Calculated properties

formula, space group, case, method, remark, minimum Al–Al distance at maximum stress among atoms that are neighbors in the unstrained crystal [Å], longest Al–Al bond length at peak stress (bonds as defined in the unstrained crystal) [Å], smallest aluminum–scandium separation at maximum stress between atoms that were neighbours at zero strain [Å], max. Al-Sc interatomic distance at max. stress (zero-strain neighbor list) [Å]
Al3Sc, Pm-3m, "L12 structure, in shear on (001) along [110], other stresses relaxed", r2SCAN, past the first instability in r2SCAN, 2.78, 3.32, 2.78, 3.32